Computed values

Within r2SCAN+SOC, ScAg8(100) in I4/mmm (8.6-Å-thick slab) is found to have a vacuum work function of 4.28 eV. Within HISS+SOC, a (100) slab of IrZn8 (film thickness ~8 Å, {110}-oriented with respect to the parent cubic axes) is found to have a vacuum work function of 3.87 eV. La3RhAl3Ge2(10-10) in P-62m (18.7-Å-thick slab) was studied in DFT-PBEsol, where its vacuum work function equals 2.74 eV. Within DFT-PBEsol, Sr2PtAl(11-20) in R3m (4.3-Å-thick slab) is found to have a vacuum work function of 2.65 eV. Within DFT-PBEsol, ordered CdS0.6Se0.4(100) in Immm (5.8-Å-thick slab) is found to have a vacuum work function of 5.01 eV. Within BEEF-vdW, a two-dimensional structure of Hf2TaTe6 in C2/m (1L nanosheet) is found to have a vacuum work function of 4.77 eV. Within DFT (r2SCAN), the (110) surface of Nb5IrRh4 in P4/mmm (8.0 Å film) is found to have a vacuum work function of 4.39 eV. Nb4AgSnC2(11-20) in P-6m2 (4.8-Å-thick slab) was studied in hybrid DFT (HSE06), where its vacuum work function equals 3.95 eV. Within r2SCAN+SOC, the (101) surface of Ru2PtAl3 in P4/mmm (11.4 Å film) is found to have a vacuum work function of 3.91 eV. Nb4O5(001) in P4_2/nmc (7.2-Å-thick slab) was studied in BLYP, where its vacuum work function equals 3.51 eV. SmRu2Si2(100) in I4/mmm (4.2-Å-thick slab) was studied in DFT-PBEsol, where its vacuum work function equals 4.16 eV. Zr2Zn3(100) in P4/mbm (9.7-Å-thick slab) was studied in r2SCAN+D3(BJ)-ATM, where its vacuum work function equals 3.34 eV.